{"formula": "reaction Rh(CH2CHCHCH2)(Cp)* → Rh(cyclo[CCHCHCHCH])(CH2CHCHCH2)* + H* on Rh(211) precovered with 11.2 H per nm²", "case": "1.78 nm² surface supercell", "xc": "RPBE//rev-vdW-DF2", "intrinsic activation energy of the surface step, from the adsorbed reactant [eV]": 0.61, "apparent activation energy relative to the gas-phase reactant [eV]": 0.56}
{"formula": "dissociation of adsorbed Mo((CH3)3CN)2(N(CH3)2)2 into Mo((CH3)3CN)2(N(CH3)2) and N(CH3)2, both adsorbed, on molybdenum (110) precovered by 14.3 Al atoms per square nanometre", "case": "1.75 nm² surface supercell", "xc": "optB88-vdW//rev-vdW-DF2", "remark": "the same calculation in rev-vdW-DF2 missed its lab check on clean surfaces' barriers", "intrinsic activation energy of the surface step, from the adsorbed reactant [eV]": 0.21, "apparent activation energy relative to the gas-phase reactant [eV]": -2.00, "ΔETS relative to the clean surface (gas-phase reference for both) [eV]": 2.01}